Computed values

Formula & System & Theory & Remark & Result \\
\hline
amorphous SiO2 of low density & one N2 molecule & transition-state theory on r2SCAN on r2SCAN+rVV10 geometries & not checked against measurements; the glass is a bond-switching model; uncertain by an order of magnitude or more; a real film may be far more permeable; in some cells one of the path's saddles is unconfirmed, so the barrier may be too low, or the top is approximate, as no saddle converged, or what the saddle joins is unconfirmed, or the barrier is only a lower bound for its path & common logarithm of the infinite-dilution permeability in mol m⁻¹ s⁻¹ Pa⁻¹ at T = 25 °C (median of 5 supercells) -17.1; common logarithm of the infinite-dilution permeability in mol m⁻¹ s⁻¹ Pa⁻¹ at T = 200 °C (median of 5 supercells) -16.0; common logarithm of the infinite-dilution permeability in mol m⁻¹ s⁻¹ Pa⁻¹ at T = 400 °C (median of 5 supercells) -15.3; common logarithm of the infinite-dilution permeability in mol m⁻¹ s⁻¹ Pa⁻¹ at T = 900 °C (median of 5 supercells) -14.5 \\
SiBCN glass (H atomic fraction 8%, model stoichiometry Si$_{28}$B$_{24}$N$_{54}$C$_{8}$H$_{10}$) & one triplet O2 molecule, at the bottleneck of one simulation cell, centered 0.59 Å from the nearest atom of the unperturbed glass, shortest guest–host contact O···Si 1.92 Å & transition-state theory on r2SCAN+rVV10 & not checked against measurements; the glass is a bond-switching model; bonds of the glass change; the search can miss sites where the gas takes an electron or reacts; for the intact gas, which may also react with the glass; the gas reacts beyond the saddle; counted from a lower form of the glass; the gas is partly an ion, which semilocal DFT favours; some of the gas's spin passes to the glass; another electronic state may be lower; uncertain by an order of magnitude or more; a real film may be far more permeable & log10 P at 200 °C for that cell (dilute-gas permeability P in mol/(m·s·Pa)) -38.8; log10 P at 400 °C for that cell (dilute-gas permeability P in mol/(m·s·Pa)) -32.0 \\
hydrogenated a-SiCN containing 21 atom % H (Si$_{46}$N$_{32}$C$_{26}$H$_{28}$ supercell) & one CO molecule, site: bottleneck of one cell, ring atoms: 9 Si, 4 C, 5 N, center to nearest atom of undisturbed glass: 1.4 Å, closest contact: O–H 1.93 Å & transition-state theory on r2SCAN+rVV10 & not checked against measurements; the glass is a bond-switching model; for the intact gas, which may also react with the glass; uncertain by an order of magnitude or more; a real film may be far more permeable & log10 P at 25 °C for that cell (dilute-gas permeability P in mol/(m·s·Pa)) -51.9; log10 P at 200 °C for that cell (dilute-gas permeability P in mol/(m·s·Pa)) -38.5; log10 P at 400 °C for that cell (dilute-gas permeability P in mol/(m·s·Pa)) -31.7 \\
amorphous Nb2O5 & one Ne atom, at one cell's bottleneck, in a ring of 7 Nb and 7 O atoms, centred 1.17 Å from the nearest atom of the undisturbed glass, closest contact Ne to O 2.35 Å & transition-state theory on r2SCAN+rVV10 & not checked against measurements; a learned potential made the glass; bonds of the glass change; the top is approximate, as no saddle converged; uncertain by an order of magnitude or more; a real film may be far more permeable & log10 P at 25 °C for that cell (dilute-gas permeability P in mol/(m·s·Pa)) -27.6; log10 P at 200 °C for that cell (dilute-gas permeability P in mol/(m·s·Pa)) -22.4; log10 P at 400 °C for that cell (dilute-gas permeability P in mol/(m·s·Pa)) -19.8 \\
organosilicate glass (SiCOH) with CH2 as a quarter of its bridges (modelled as Si32C16O48H32) & one Xe atom, at one cell's bottleneck, in a ring of 8 Si, 1 C and 7 O atoms, centred 1.81 Å from the nearest atom of the undisturbed glass, closest contact Xe to H 2.71 Å & transition-state theory on r2SCAN+rVV10 & not checked against measurements; the glass is a bond-switching model; may hold only below about 10^4 Pa; uncertain by an order of magnitude or more; a real film may be far more permeable & log10 P at 25 °C for that cell (dilute-gas permeability P in mol/(m·s·Pa)) -34.6 \\
Si$_{36}$O$_{75}$H$_{6}$ model of amorphous SiO$_{2}$ with a 1:6 OH-to-Si ratio & one Kr atom, in the ring of 7 Si and 7 O forming one cell's limiting constriction, whose centre lies 2.16 Å from the nearest atom of the undistorted network, shortest contact 2.75 Å for Kr···O & transition-state theory on r2SCAN+rVV10 & not checked against measurements; the glass is a bond-switching model; uncertain by an order of magnitude or more; a real film may be far more permeable & log10 P at 200 °C for that cell (dilute-gas permeability P in mol/(m·s·Pa)) -28.8; log10 P at 400 °C for that cell (dilute-gas permeability P in mol/(m·s·Pa)) -24.5 \\
OSG network (SiCOH) of composition Si$_{30}$C$_{10}$O$_{55}$H$_{30}$ with a third as many CH3 groups as silicon atoms & one triplet O2 molecule & transition-state theory on r2SCAN on r2SCAN+rVV10 geometries & not checked against measurements; the glass is a bond-switching model; the search can miss sites where the gas takes an electron or reacts; uncertain by an order of magnitude or more; a real film may be far more permeable; in some cells what the saddle joins is unconfirmed, or the top is approximate, as no saddle converged & common logarithm of the infinite-dilution permeability in mol m⁻¹ s⁻¹ Pa⁻¹ at T = 25 °C (median of 5 supercells) -23.3; common logarithm of the infinite-dilution permeability in mol m⁻¹ s⁻¹ Pa⁻¹ at T = 200 °C (median of 5 supercells) -20.0; common logarithm of the infinite-dilution permeability in mol m⁻¹ s⁻¹ Pa⁻¹ at T = 400 °C (median of 5 supercells) -18.3 \\
amorphous hydrogenated carbon (a-C:H) containing 36 at.% hydrogen (C$_{96}$H$_{54}$ model) & one Ne atom & transition-state theory on PBE0-D3(BJ) on r2SCAN+rVV10 geometries & not checked against measurements; the glass is a bond-switching model; uncertain by an order of magnitude or more; a real film may be far more permeable & common logarithm of the infinite-dilution permeability in mol m⁻¹ s⁻¹ Pa⁻¹ at T = 25 °C (median of 5 supercells) -28.9; common logarithm of the infinite-dilution permeability in mol m⁻¹ s⁻¹ Pa⁻¹ at T = 200 °C (median of 5 supercells) -23.2; common logarithm of the infinite-dilution permeability in mol m⁻¹ s⁻¹ Pa⁻¹ at T = 400 °C (median of 5 supercells) -20.4 \\
organosilicate glass (SiCOH) with one methyl group to each Si (modelled as Si22C22O33H66) & one HF molecule & transition-state theory on rev-vdW-DF2 on r2SCAN+rVV10 geometries & not checked against measurements; the glass is a bond-switching model; may hold only below about 10^3 Pa; uncertain by an order of magnitude or more; a real film may be far more permeable; in some cells a lower path may be missing, or one of the path's saddles is unconfirmed, so the barrier may be too low, or the top is approximate, as no saddle converged & common logarithm of the infinite-dilution permeability in mol m⁻¹ s⁻¹ Pa⁻¹ at T = 25 °C (median of 5 supercells) -14.4 \\
H-free amorphous silicon oxycarbide with 9 at.% C (Si$_{42}$C$_{10}$O$_{64}$ model) & one Kr atom, in the ring of 7 Si and 7 O forming one cell's limiting constriction, whose centre lies 2.28 Å from the nearest atom of the undistorted network, shortest contact 2.65 Å for Kr···O & transition-state theory on r2SCAN+rVV10 & not checked against measurements; the glass is a bond-switching model; may hold only below about 10^4 Pa; uncertain by an order of magnitude or more; a real film may be far more permeable & log10 P at 25 °C for that cell (dilute-gas permeability P in mol/(m·s·Pa)) -41.7 \\
non-crystalline Si$_{4}$O$_{5}$N$_{2}$ & one HCl molecule & transition-state theory on r2SCAN+rVV10 & not checked against measurements; a learned potential made the glass; for the intact gas, which may also react with the glass; uncertain by an order of magnitude or more; a real film may be far more permeable; in some cells a lower path may be missing, or the top is approximate, as no saddle converged & common logarithm of the infinite-dilution permeability in mol m⁻¹ s⁻¹ Pa⁻¹ at T = 25 °C (median of 5 supercells) -63.0; common logarithm of the infinite-dilution permeability in mol m⁻¹ s⁻¹ Pa⁻¹ at T = 200 °C (median of 5 supercells) -45.6; common logarithm of the infinite-dilution permeability in mol m⁻¹ s⁻¹ Pa⁻¹ at T = 400 °C (median of 5 supercells) -36.7; common logarithm of the infinite-dilution permeability in mol m⁻¹ s⁻¹ Pa⁻¹ at T = 900 °C (median of 5 supercells) -27.7 \\
hydrogenated amorphous silicon carbide (a-SiC:H, 42 at.% H, Si$_{40}$C$_{44}$H$_{60}$ cell) & one Xe atom & transition-state theory on r2SCAN+rVV10 & not checked against measurements; the glass is a bond-switching model; uncertain by an order of magnitude or more; a real film may be far more permeable; in some cells the top is approximate, as no saddle converged & common logarithm of the infinite-dilution permeability in mol m⁻¹ s⁻¹ Pa⁻¹ at T = 25 °C (median of 5 supercells) -77.0; common logarithm of the infinite-dilution permeability in mol m⁻¹ s⁻¹ Pa⁻¹ at T = 200 °C (median of 5 supercells) -53.9; common logarithm of the infinite-dilution permeability in mol m⁻¹ s⁻¹ Pa⁻¹ at T = 400 °C (median of 5 supercells) -42.2 \\